Calculated properties

Crystal & System & Method & Remark & Electron barrier height for polarization directed away from the interface [eV] & Conduction-band offset from the electrode Fermi level (P toward the interface) [eV] & Hole Schottky barrier height with polarization pointing away from the interface [eV] & Hole injection barrier at the electrode to which the polarization points [eV] \\
\hline
orthorhombic (Pca2_1) Hf0.5Zr0.5O2(001) ferroelectric capacitor with Ti-terminated TiN(111) electrodes at zero bias & 8 cation planes thick, ordered alloy, rock-salt TiN strained to fit the film, abrupt single-domain model, polarization counted from cubic fluorite, with 1/2 O removed for each outermost cation at its top interface, polarized away from the top interface & TASK on r²SCAN+rVV10 geometries & the same calculation in HSE06 missed its lab check; the film became distorted at an interface & 1.27 & 0.64 & 4.04 & 4.67 \\
wurtzite-phase AlN (0001) layer between two grounded Co-terminated CoSi2 (001) contacts & ferroelectric thickness 8 cation layers, mismatch strain applied to fluorite-phase CoSi2, abrupt junctions, one domain & PBEsol on r²SCAN+rVV10 geometries & the same calculation in HSE06 missed its lab check; an electrode reconstructed & 3.05 & 1.78 & 1.13 & 2.40 \\
polar tetragonal (P4mm) KNbO3(001) slab between the (001) faces of two short-circuited gold electrodes & 17 cation planes thick, ending in KO, fcc Au strained to fit the film, abrupt single-domain model & PBEsol on r²SCAN+rVV10 geometries & the same calculation in HSE06 missed its lab check; a band edge is near the Fermi level in r2SCAN+rVV10, so carriers may spill into the film & 1.47 & 1.14 & 0.07 & 0.41 \\
(001)-oriented ferroelectric PbTiO3 film (P4mm) sandwiched between short-circuited nickel-terminated NiAl(001) electrodes & monodomain ferroelectric of 17 cation planes with PbO terminations, CsCl-type NiAl epitaxially strained to it, atomically sharp interfaces & HSE06 band edges on the r²SCAN+rVV10 line-up & this method missed its lab check & 1.59 & 0.92 & 1.33 & 2.00 \\
ferroelectric Pca2_1 Hf0.5Zr0.5O2(111) film sandwiched between Ru(0001) electrodes under short-circuit conditions & 6-cation-layer ordered-alloy film, hcp Ru coherently strained to it, single domain, abrupt interfaces, cubic fluorite as the polarization reference, 1/4 O added at the top contact per cation of the outermost layer, polarized upward & PBEsol on r²SCAN+rVV10 geometries & the same calculation in HSE06 missed its lab check & 1.57 & 1.70 & 2.46 & 2.33 \\
polar tetragonal (P4mm) BaTiO3(001) slab between the (001) faces of two short-circuited aluminum electrodes & 16 cation planes thick, ending in TiO2 below and BaO above, fcc Al strained to fit the film, abrupt single-domain model, polarized toward the top interface, polarity named as it started & RPBE on r²SCAN+rVV10 geometries & the same calculation in HSE06 missed its lab check; the film lost most of its polarization as it relaxed; an electrode reconstructed; carriers spilled into the film in r2SCAN+rVV10, so barriers and fields reflect a pinned band edge, not the interface; rough, as the potential in the film isn't linear & -0.21 & -0.59 & 2.04 & 2.42 \\
wurtzite-phase Al0.67Sc0.33N (0001) layer between two grounded Ti-terminated TiN (111) contacts & 8 cation planes thick, ordered alloy with zigzag chains of the rarer cation, rock-salt TiN strained to fit the film, abrupt single-domain model, with 1/3 N removed for each outermost cation at its top interface, polarized toward the top interface & r²SCAN+rVV10 & the same calculation in HSE06 missed its lab check; the electrode is strained by up to 5.6% & 0.62 & 0.61 & 2.67 & 2.68 \\
tetragonal (P4mm) KNbO3(001) sandwiched between MoO2-terminated SrMoO3(001) electrodes under short-circuit conditions & monodomain ferroelectric of 17 cation planes with KO terminations, cubic-perovskite-type SrMoO3 epitaxially strained to it, atomically sharp interfaces & r²SCAN+rVV10 & the same calculation in HSE06 missed its lab check; sensitive to the k-mesh; carriers spilled into the film in r2SCAN+rVV10, so barriers and fields reflect a pinned band edge, not the interface & 0.03 & -0.44 & 1.94 & 2.42 \\
ferroelectric orthorhombic (Pca2_1) HfO2(111) sandwiched between short-circuited Ir(111) electrodes & thickness 6 cation planes, fcc-Ir strained in plane to the ferroelectric, atomically sharp interfaces, monodomain, polarization with respect to the cubic fluorite phase & TASK on r²SCAN+rVV10 geometries & the same calculation in HSE06 missed its lab check & 3.02 & 3.16 & 2.78 & 2.64 \\
wurtzite-phase Al0.75Y0.25N (0001) layer between two grounded Ta-terminated TaN (111) contacts & ferroelectric: 8 cation layers, single domain, ordering: zigzag minority-cation chains, electrodes: rock-salt TaN strained to the ferroelectric, interfaces: abrupt & TASK on r²SCAN+rVV10 geometries & the same calculation in HSE06 missed its lab check; the electrode is strained by up to 7.8%; an electrode reconstructed & 1.71 & 2.11 & 2.60 & 2.20 \\
a shorted capacitor of wurtzite Al0.67Sc0.33N (0001) between Rh(111) electrodes & 8 cation planes thick, ordered alloy with zigzag chains of the rarer cation, fcc Rh strained to fit the film, abrupt single-domain model & HSE06 band edges on the r²SCAN+rVV10 line-up & this method missed its lab check & 2.11 & 2.17 & 2.10 & 2.04 \\
ferroelectric Pca2_1 Hf0.5Zr0.5O2(001) film sandwiched between Mo(110) electrodes under short-circuit conditions & film: ordered alloy of 8 cation planes, electrodes: bcc Mo strained to the film, interfaces: abrupt, single domain, P reference: cubic fluorite, added O at top interface: 1/6 per outermost cation, P direction: toward top interface & HSE06 band edges on the r²SCAN+rVV10 line-up & this method missed its lab check & 2.07 & 1.96 & 3.71 & 3.82 \\
wurtzite-phase ZnO (0001) layer between two grounded Nb-terminated NbN (111) contacts & 8 cation planes across the film, misfit taken up by straining the rock-salt NbN, single-domain configuration & RPBE on r²SCAN+rVV10 geometries & the same calculation in HSE06 missed its lab check; an interface reacted; carriers spilled into the film in r2SCAN+rVV10, so barriers and fields reflect a pinned band edge, not the interface & -1.00 & -0.18 & 1.91 & 1.09 \\
(001) slab of HfO2 in the polar orthorhombic Pca2_1 phase between the SrO faces of shorted SrVO3(001) electrodes & 8 cation planes thick, cubic perovskite SrVO3 strained to fit the film, abrupt single-domain model, polarization counted from cubic fluorite & RPBE on r²SCAN+rVV10 geometries & the same calculation in HSE06 missed its lab check; the electrode is strained by up to 7.2%; sensitive to spin & 1.91 & 2.45 & 2.71 & 2.18 \\
ferroelectric orthorhombic (Pca2_1) Hf0.5Zr0.5O2(111) sandwiched between short-circuited V(111) electrodes & MFM stack with abrupt interfaces, single-domain ordered-alloy FE of 6 cation layers, BCC vanadium strained to the FE lattice, P counted from nonpolar cubic fluorite & PBEsol on r²SCAN+rVV10 geometries & the same calculation in HSE06 missed its lab check; an electrode reconstructed & 0.81 & 0.98 & 3.20 & 3.03 \\
a shorted capacitor of polar (Pca21) HfO2 (001) between Nb(110) electrodes & 8 cation planes thick, bcc Nb strained to fit the film, abrupt single-domain model, polarization counted from cubic fluorite & RPBE on r²SCAN+rVV10 geometries & the same calculation in HSE06 missed its lab check & 1.41 & 1.64 & 3.19 & 2.95 \\
short-circuited V(110)/wurtzite AlN(0001)/V(110) capacitor & film: 8 cation layers, single domain, electrodes: BCC V strained to film, interfaces: abrupt & spin-polarized r²SCAN+rVV10 on geometries relaxed without spin & the same calculation in HSE06 missed its lab check & 1.78 & 2.90 & 3.18 & 2.06 \\
tetragonal (P4mm) BaTiO3(001) sandwiched between SrO-terminated SrRuO3(001) electrodes under short-circuit conditions & TiO2-terminated film of 17 cation planes under -2.2% biaxial strain, cubic perovskite SrRuO3 electrodes coherently strained to the film, sharp interfaces, monodomain & spin-polarized r²SCAN+rVV10 on geometries relaxed without spin & the same calculation in HSE06 missed its lab check; sensitive to spin; a band edge is near the Fermi level in r2SCAN+rVV10, so carriers may spill into the film & 1.16 & 0.05 & 1.11 & 2.22 \\
a shorted capacitor of polar (Pca21) Hf0.5Zr0.5O2 (001) between Ti-ended TiB2(0001) electrodes & 8 cation planes thick, ordered alloy, AlB2-type TiB2 strained to fit the film, abrupt single-domain model, polarization counted from cubic fluorite & spin-polarized r²SCAN+rVV10 on geometries relaxed without spin & the same calculation in HSE06 missed its lab check; a band edge is near the Fermi level in r2SCAN+rVV10, so carriers may spill into the film & 0.80 & 0.17 & 3.78 & 4.42 \\
tetragonal (P4mm) PbTiO3(001) sandwiched between RuO2-terminated SrRuO3(001) electrodes under short-circuit conditions & monodomain ferroelectric of 21 cation planes with PbO terminations, cubic-perovskite-type SrRuO3 epitaxially strained to it, atomically sharp interfaces & RPBE on r²SCAN+rVV10 geometries & the same calculation in HSE06 missed its lab check; carriers spilled into the film in r2SCAN+rVV10, so barriers and fields reflect a pinned band edge, not the interface & 1.13 & -0.15 & 0.61 & 1.89 \\
ferroelectric Pca2_1 Hf0.5Zr0.5O2(001) film sandwiched between Ta(110) electrodes under short-circuit conditions & MFM stack with abrupt interfaces, single-domain ordered-alloy FE of 8 cation layers, BCC tantalum strained to the FE lattice, P counted from nonpolar cubic fluorite & HSE06 band edges on the r²SCAN+rVV10 line-up & this method missed its lab check & 1.64 & 2.01 & 4.14 & 3.77 \\
polar tetragonal (P4mm) KNbO3(001) slab between the (001) faces of two short-circuited aluminum electrodes & 17 cation planes thick, ending in NbO2, fcc Al strained to fit the film, abrupt single-domain model & LDA on r²SCAN+rVV10 geometries & the same calculation in HSE06 missed its lab check; sensitive to the k-mesh; carriers spilled into the film in r2SCAN+rVV10, so barriers and fields reflect a pinned band edge, not the interface & -0.39 & -0.36 & 1.91 & 1.88 \\
a shorted capacitor of polar (Pca21) HfO2 (111) between Si-ended NiSi2(111) electrodes & 6 cation planes thick, fluorite-type NiSi2 strained to fit the film, abrupt single-domain model, polarization counted from cubic fluorite & r²SCAN+rVV10 & the same calculation in HSE06 missed its lab check; the electrode is strained by up to 6.5% & 1.26 & 1.74 & 3.72 & 3.24 \\
polar tetragonal (P4mm) BaTiO3(001) slab between the (001) faces of two short-circuited vanadium electrodes & 17 cation planes thick, ending in BaO, bcc V strained to fit the film, abrupt single-domain model, polarity named as it started & r²SCAN+rVV10 & the same calculation in HSE06 missed its lab check; the electrode is strained by up to 5.9%; the film lost most of its polarization as it relaxed; carriers spilled into the film in r2SCAN+rVV10, so barriers and fields reflect a pinned band edge, not the interface; rough, as the potential in the film isn't linear & -0.43 & -0.45 & 2.58 & 2.61 \\
(001)-oriented ferroelectric BaTiO3 film (P4mm) sandwiched between short-circuited iridium-terminated IrAl(001) electrodes & monodomain ferroelectric of 17 cation planes with BaO terminations, CsCl-type IrAl epitaxially strained to it, atomically sharp interfaces & HSE06 band edges on the r²SCAN+rVV10 line-up & this method missed its lab check; the electrode is strained by up to 6.2%; carriers spilled into the film in r2SCAN+rVV10, so barriers and fields reflect a pinned band edge, not the interface & 0.06 & 1.06 & 3.29 & 2.29 \\
wurtzite-phase AlN (0001) layer between two grounded Ni-terminated NiAl (001) contacts & 8-cation-layer film, NiAl electrodes (CsCl structure) strained to the film's lattice, monodomain, sharp interfaces & HSE06 band edges on the r²SCAN+rVV10 line-up & this method missed its lab check; the electrode is strained by up to 6.0% & 3.50 & 2.90 & 2.16 & 2.75 \\
a shorted capacitor of wurtzite GaN (0001) between N-ended TiN(111) electrodes & 8 cation planes thick, rock-salt TiN strained to fit the film, abrupt single-domain model & LDA on r²SCAN+rVV10 geometries & the same calculation in HSE06 missed its lab check; the electrode is strained by up to 6.6%; an electrode reconstructed; sensitive to the k-mesh; in GaN, electron barriers came out too high and hole barriers too low & 1.00 & 0.89 & 0.98 & 1.10 \\
ferroelectric orthorhombic (Pca2_1) Hf0.5Zr0.5O2(111) sandwiched between short-circuited Al(111) electrodes & ferroelectric: ordered alloy, 6 cation layers, single domain, electrodes: FCC Al strained to the ferroelectric, interfaces: abrupt, polarization reference: cubic fluorite & TASK on r²SCAN+rVV10 geometries & the same calculation in HSE06 missed its lab check & 1.26 & 1.37 & 4.06 & 3.95 \\
(001)-oriented ferroelectric PbTiO3 film (P4mm) sandwiched between short-circuited rhodium-terminated RhAl(001) electrodes & 16 cation planes thick, ending in TiO2 below and PbO above, CsCl-type RhAl strained to fit the film, abrupt single-domain model, polarized toward the top interface & TASK on r²SCAN+rVV10 geometries & the same calculation in HSE06 missed its lab check; the electrode is strained by up to 7.8% & 1.22 & 0.81 & 1.32 & 1.72 \\
wurtzite-phase AlN (0001) layer between two grounded C-terminated TaC (111) contacts & MFM stack with abrupt interfaces, single-domain FE of 8 cation layers, rock-salt-phase TaC strained to the FE lattice & LDA on r²SCAN+rVV10 geometries & the same calculation in HSE06 missed its lab check & 1.36 & 2.92 & 3.00 & 1.45 \\
ferroelectric Pca2_1 ZrO2(001) film sandwiched between Ta(110) electrodes under short-circuit conditions & monodomain film of 8 cation layers, body-centered cubic tantalum strained to match it, abrupt interfaces, cubic fluorite as the nonpolar reference & HSE06 band edges on the r²SCAN+rVV10 line-up & this method missed its lab check & 1.46 & 1.67 & 4.12 & 3.91 \\
ferroelectric orthorhombic (Pca2_1) ZrO2(111) sandwiched between short-circuited W(111) electrodes & monodomain film of 6 cation layers, body-centered cubic tungsten strained to match it, abrupt interfaces, cubic fluorite as the nonpolar reference & PBEsol with a finer k-mesh on r²SCAN+rVV10 geometries & the same calculation in HSE06 missed its lab check; the electrode is strained by up to 7.2% & 0.67 & 0.82 & 3.20 & 3.04 \\